- ErMg2 Laves phase, (10-10) slab, film 5.3 angstroms in thickness: DFT-PBEsol E_vac − EF 3.15 eV
- Al3Fe4Ta in P4/mmm, tetragonal, (110) slab, film 8.3 angstroms in thickness: DFT-r2SCAN E_vac − EF 4.52 eV
- HfSTe in P2/m, monoclinic, sheet, 1-layer: HSE06+D3(BJ) (remark: doubtful) E_vac − EF 4.92 eV
- Nb2Si in I4/mcm, tetragonal, (101) slab, film 7.8 angstroms in thickness: DFT-PBEsol E_vac − EF 3.99 eV
- Ga6La2Ni in Fm-3m, cubic, (111) slab, film 15.3 angstroms in thickness: BEEF-vdW E_vac − EF 4.04 eV
- FePt2, (10-10) film, approx. thickness 15 Å, Os instead of the outermost Fe: TM E_vac − EF 4.96 eV
- Ag8Ge in I4/mmm, tetragonal, (100) slab, film 8.6 angstroms in thickness: DFT (LDA) E_vac − EF 4.72 eV
- Nb5Ru3 in P4/mmm, tetragonal, (110) slab, film 4.5 angstroms in thickness: WC E_vac − EF 3.97 eV